{"formula": "Ti2CrRh", "sg": "P4/mmm", "xc": "LDA", "formation energy from the elements [eV per atom]": -0.49}
{"formula": "CaIrIn4", "sg": "Pmma", "xc": "vdW-DF2", "formation energy from the elements [eV per atom]": -0.26}
{"formula": "Sr2MgS3", "sg": "P-3m1", "xc": "PET-OMat-S (machine-learned potential)", "formation energy from the elements [eV per atom]": -1.85}
{"formula": "Pd6InSn7", "sg": "Cm", "xc": "PBEsol", "formation energy from the elements [eV per atom]": -0.48}
{"formula": "Ca5Ga", "sg": "P4/mmm", "xc": "vdW-DF3-opt2", "remark": "doubtful: it includes the strain energy of another functional's geometry", "formation energy from the elements [eV per atom]": -0.16}
{"formula": "Ti2Rh4Ni2B", "sg": "I4/mmm", "xc": "vdW-DF2", "remark": "doubtful: it includes the strain energy of another functional's geometry", "formation energy from the elements [eV per atom]": -0.51}
{"formula": "MoNi2Zn", "sg": "P4/mmm", "xc": "LDA", "remark": "doubtful: it includes the strain energy of another functional's geometry", "formation energy from the elements [eV per atom]": -0.17}
{"formula": "WMoS2Se2", "sg": "Pmc21", "case": "two-dimensional crystal, 1L nanosheet", "xc": "LDA", "remark": "doubtful: it includes the strain energy of another functional's geometry", "formation energy from the elements [eV per atom]": -0.83}
{"formula": "Co2Al5", "sg": "P63/mmc", "xc": "MACE-MPA-0 (machine-learned potential)", "formation energy from the elements [eV per atom]": -0.45, "measured": "formation enthalpy -70 kcal/mol, or -0.434 eV/atom (hexagonal)"}
{"formula": "Ti2NbCN2", "sg": "I4/mmm", "xc": "PET-MAD-S 1.6 (machine-learned potential)", "formation energy from the elements [eV per atom]": -1.51}
{"formula": "CaRu2S4O2", "sg": "C2", "xc": "r2SCAN", "remark": "doubtful: it includes the strain energy of another functional's geometry", "formation energy from the elements [eV per atom]": -0.88}
{"formula": "Zr3NiCu2Al3", "sg": "P-62m", "xc": "HSE06", "remark": "doubtful: it includes the strain energy of another functional's geometry", "formation energy from the elements [eV per atom]": -0.56}
{"formula": "G-phase Ti6Ni7Al16", "xc": "LDA", "remark": "doubtful: it includes the strain energy of another functional's geometry", "formation energy from the elements [eV per atom]": -0.59}
{"formula": "Rb2ZrBrCl5", "sg": "I4mm", "xc": "HSE06", "formation energy from the elements [eV per atom]": -2.07}
{"formula": "HfPtSe2Te2", "sg": "Cm", "case": "two-dimensional crystal, 1L nanosheet", "xc": "r²SCAN+D3(BJ)-ATM", "formation energy from the elements [eV per atom]": -0.74}
{"formula": "SrCa3Au2O4Cl2", "sg": "Pm", "xc": "PBEsol", "formation energy from the elements [eV per atom]": -2.17}
{"formula": "RhSn4", "sg": "P4/nbm", "xc": "LDA", "remark": "doubtful: it includes the strain energy of another functional's geometry", "formation energy from the elements [eV per atom]": -0.30}
{"formula": "RaAg2SiSe4", "sg": "I222", "xc": "PBEsol", "formation energy from the elements [eV per atom]": -0.74}
{"formula": "Pd2P", "sg": "Fm-3m", "xc": "PET-OMAD-S (machine-learned potential)", "formation energy from the elements [eV per atom]": -0.48}
{"formula": "ZrTiPdIn", "sg": "P4mm", "xc": "HSE06", "remark": "doubtful: it includes the strain energy of another functional's geometry", "formation energy from the elements [eV per atom]": -0.43}
{"formula": "Y5Ir4In", "sg": "P4/mmm", "xc": "HSE06", "remark": "doubtful: it includes the strain energy of another functional's geometry", "formation energy from the elements [eV per atom]": -0.87}
{"formula": "AgCdHgBSe4", "sg": "I-4", "xc": "r2SCAN", "formation energy from the elements [eV per atom]": -0.29}
{"formula": "Pb4Sn4Se3Te5", "sg": "Cm", "xc": "LDA", "remark": "doubtful: it includes the strain energy of another functional's geometry", "formation energy from the elements [eV per atom]": -0.32}
{"formula": "CsVP2S7", "sg": "C2", "xc": "r2SCAN", "formation energy from the elements [eV per atom]": -0.80}
{"formula": "TaPtSe3Te", "sg": "Cm", "xc": "r²SCAN+D3(BJ)", "formation energy from the elements [eV per atom]": -0.52}
{"formula": "SrCaTe4", "sg": "P4/nbm", "xc": "MS0", "formation energy from the elements [eV per atom]": -1.20}
{"formula": "Cd4ZnO5", "sg": "R3m", "xc": "HSE06", "remark": "doubtful: it includes the strain energy of another functional's geometry", "formation energy from the elements [eV per atom]": -1.08}
{"formula": "BaSrLa2N2Se2", "sg": "Pc", "xc": "SOGGA", "remark": "doubtful: it includes the strain energy of another functional's geometry", "formation energy from the elements [eV per atom]": -1.55}
{"formula": "V3WCo4Ge4", "sg": "Pm", "xc": "MACE-MPA-0 (machine-learned potential)", "formation energy from the elements [eV per atom]": -0.24}
{"formula": "hexagonal Ga2S3", "xc": "WC", "remark": "doubtful: it includes the strain energy of another functional's geometry", "formation energy from the elements [eV per atom]": -0.72, "measured": "Ga2S3 (Cc): formation enthalpy -516.3 kJ/mol (298 K)"}
{"formula": "Fe6AlSi5", "sg": "Immm", "xc": "MS-PBEl", "remark": "doubtful: it includes the strain energy of another functional's geometry", "formation energy from the elements [eV per atom]": -0.49}
{"formula": "Mg2In4AlZnSn4", "sg": "I222", "xc": "r²SCAN+rVV10", "formation energy from the elements [eV per atom]": 0.01}